DFT results

We ran Boltzmann equation in r2SCAN on monoclinic Al₂Cu₂Te₃Se (space group C2) and found that its ratio of coherence conductivity κc to total lattice thermal conductivity κL at room temperature (BTE with the r2SCAN functional) is 0.92 %, its max-to-min anisotropy ratio of the phonon thermal conductivity at room temperature from r²SCAN BTE calculations is 1.15, its r2SCAN BTE phonon thermal conductivity κph in the direction of poorest heat conduction at room temperature is 7.08 W m-1 K-1, its mean relative phonon linewidth at room temperature (BTE, r2SCAN) is 1.44 % and its κl,avg (300 K, phonon BTE, r2SCAN) is 7.67 W m-1 K-1.
When Ag2BeSiTe4 (space group I-4) is calculated with Boltzmann equation in r2SCAN+rVV10, the ratio of coherence conductivity κc to total lattice thermal conductivity κL at room temperature (BTE with the r2SCAN functional) is 6.20 %, the max-to-min anisotropy ratio of the phonon thermal conductivity at room temperature from r²SCAN BTE calculations is 1.19, the r2SCAN BTE phonon thermal conductivity κph in the direction of poorest heat conduction at room temperature is 1.31 W m-1 K-1, the mean relative phonon linewidth at room temperature (dispersion-corrected r2SCAN) is 2.7 % and the κl,avg (300 K, phonon BTE, r2SCAN) is 1.48 W m-1 K-1.